formula	space group	functional	electron effective mass m* [m_0]
ScIn2AlGa2N6	Cm, no. 8	PBE	0.17